r2SCAN meta-GGA gives BLiPd6 (R-3, no. 148) a modulus of rigidity of 39 GPa and a Young modulus of 108 GPa.

r²SCAN+U predicts that Fe4Li4Ni3O11 (I4mm, no. 107) has a magnetic moment of 0.00 μB per atom.

r2SCAN meta-GGA predicts that ThCmO2(BO3) (Cm, no. 8) has a volume per atom of 13.2 Å3/atom.

r²SCAN+rVV10 gives CdI2 (R3m, no. 160) a magnetic moment of 0.00 μB per atom.

r2SCAN meta-GGA gives Na7S13Sb6 (R-3, no. 148) a formation energy from the elements of -0.79 eV/atom.

HSEsol predicts that Al2S4Zn (R3m, no. 160) has a magnetic moment of 0.00 μB per atom.

r2SCAN meta-GGA gives BO4P (Pc, no. 7) a density ρ of 2.82 g/cm³, an energy above the convex hull of competing phases of 7 meV atom⁻¹ and a cohesive energy of 5.93 eV/atom. Experiment gives BO4P (high-cristobalite type, I-4) a density of 2.802 g/cm³ (X-ray density).

the free ion's multiplets predicts that FeGdSi (P4/nmm, no. 129) has an effective paramagnetic moment μ_eff of the isolated f-electron ion at 300 K of 7.9 Bohr magnetons.